Calculated properties

transition-state theory on optB88-vdW//r2SCAN+rVV10 run on clean W(110), dimethylbis(methylcyclopentadienyl)hafnium adsorbed on a full inhibitor layer of butanethiol (bound by BuSH → C4H9S* + ½ H2; 6.1 per nm²), 1.48 nm² supercell, gas pressure 10 Pa (remark: not checked against measurements; with estimated vibrations) finished: lg θeq for molecular adsorption at 250 °C, with no reactions considered = -8.8
transition-state theory on rev-vdW-DF2//r2SCAN+rVV10 run on amorphous SiO2 surface with an OH density of 4.1 nm⁻², H2 adsorbed on a full inhibitor layer of butanoic acid (bound by nPrCOOH + OH* → C4H7O2* + H2O; 3.4 per nm²), 1.45 nm² supercell, gas pressure 10 Pa (remark: r2SCAN+rVV10 missed its lab check on layers' densities and losses; one patch of a glass that a learned potential made; the slab has a lower form) finished: lg θeq for molecular adsorption at 250 °C, with no reactions considered = -7.3
transition-state theory on optB88-vdW//r2SCAN+rVV10 run on amorphous HfO2 surface with an OH density of 6.7 nm⁻², trichloro(cyclopentadienyl)hafnium adsorbed on a full inhibitor layer of acetylacetone (enol) (bound by Hacac + OH* → C5H7O2* + H2O; 3.3 per nm²), less one molecule per cell,, 1.19 nm² supercell, gas pressure 10 Pa (remark: not checked against measurements; one patch of a glass that a learned potential made; with estimated vibrations) finished: lg θeq for molecular adsorption at 250 °C, with no reactions considered = -8.2
transition-state theory on rev-vdW-DF2//r2SCAN+rVV10 run on bare TiN(100), tris(cyclopentadienyl)lanthanum adsorbed on a full inhibitor layer of butanethiol (bound by BuSH → C4H9S* + ½ H2; 5.6 per nm²), less one molecule per cell,, 1.78 nm² cell, gas at 10 Pa (remark: not checked against measurements; the reference layer relaxed to a lower form; with estimated vibrations) finished: lg θeq for molecular adsorption at 250 °C, with no reactions considered = -6.1
transition-state theory on optB88-vdW//r2SCAN+rVV10 run on clean Cu(111), HfCl4 adsorbed on a full inhibitor layer of p-toluidine (bound by toluidine → C7H8N* + ½ H2; 4.0 per nm²), 1.48 nm² supercell, gas pressure 10 Pa (remark: not checked against measurements; with estimated vibrations) finished: lg θeq for molecular adsorption at 250 °C, with no reactions considered = -8.9